O6 Sn5 Zn1 (#25), +2% uniaxial deformation along [010] by r2SCAN+D3(BJ) -> lattice constant a 3.732 Å, lattice constant b 11.66 Å, lattice constant c 4.735 Å, density 6.086 g/cm³, mean distance to the nearest neighbour 2.139 Å, shortest distance from Zn to its first shell of neighbours 1.963 Å
C1 N2 Zr3 (#12), ordered C2/m structure with 56% unlike-atom pairs by DFT (LDA) (remark: doubtful: it includes the strain energy of another functional's geometry) -> formation energy -1.80 eV per atom
Nb1 Se5 V1 (#31) by DFT-PBE -> density 4.333 g/cm³, mean distance to the nearest neighbour 2.416 Å, lattice constant a 4.146 Å, lattice constant b 7.091 Å, lattice constant c 14.04 Å, mean distance from the Se site to its first shell of neighbours 2.458 Å
Ba1 Br2 Cl4 Cs2 Sn1 (#139), with the lattice vectors of Cs2PbSnBr2Cl4 by HSE06@PBE -> calculated smallest direct gap 3.849 eV
Mn2Ge2Se3Te (Pm) by rev-vdW-DF2 -> mean distance from the Mn site to its first shell of neighbours 2.961 Å
ordered AlP0.25As0.5Sb0.25 (#8) by PET-OMat-S (machine-learned potential) -> formation energy -0.40 eV per atom
S2 Se2 Sn1 Zr1 (#5), +3% uniaxial deformation along [010] by DFT-PBEsol (remark: doubtful: it relaxed to a cell whose proportions differ from the given one's by over 8%) -> energy relative to the unstrained cell 0.883 meV/atom, uniaxial stress, positive in tension 0.345 GPa
CdZnS2 (P-4m2) by CHGNet 0.3.0 (machine-learned potential) -> lowest optical phonon at the zone centre (negative if imaginary) 55.83 cm⁻¹
As1 Ca1 Li1 (#189) by PET-OMAD-S (machine-learned potential) -> formation energy -1.08 eV per atom
Bi1 Cl2 N2 Nb1 (#65) by SevenNet-l3i5 (machine-learned potential) -> formation energy -0.42 eV per atom
Al1 Fe3 Ge1 Mo3 (#6) by DFT-PBE -> density of states within about 0.2 eV of the Fermi level 0.786 states/eV per atom, spin polarisation near the Fermi level -2.67 %, largest spin moment on one atom 2.145 μB
S8 Ti5 (#12), (001) biaxial strain, ε = +1.2% by GFN1-xTB (tight binding) (remark: doubtful: it relaxed to a cell whose proportions differ from the given one's by over 8%) -> volume 18.0 Å³ per atom
ordered Ba0.5Ca0.5TiO3 (#44), (100) biaxial strain, ε = +1% by DFT-PBEsol -> electron effective mass 0.88 electron masses
Nb1 S3 Se3 Sn2 (#156) by DFT-PBE -> density of states within about 0.2 eV of the Fermi level 0.258 states/eV per atom
TaNbCN (R3m) by PET-OMat-S (machine-learned potential) -> volume 11.2 Å³ per atom
As1 In3 P2 (#21) by PET-OMat-S (machine-learned potential) -> formation energy -0.23 eV per atom